Simulation summary

Formula, Symmetry, Method, Result
Mn2Fe5Co, #156, SevenNet-l3i5 (machine-learned potential), elastic constant C44 92.84 GPa; Poisson's ratio (Hill average) 0.293; longitudinal speed of sound in a polycrystal 6.503 km/s; transverse speed of sound in a polycrystal 3.519 km/s; elastic Debye temperature 527.0 K
Hf4Zn2Ga5, #10, SevenNet-l3i5 (machine-learned potential), shear modulus (Hill average) 29.16 GPa; Young's modulus (Hill average) 80.17 GPa; Poisson's ratio (Hill average) 0.375; longitudinal speed of sound in a polycrystal 3.785 km/s; transverse speed of sound in a polycrystal 1.695 km/s; elastic Debye temperature 218.2 K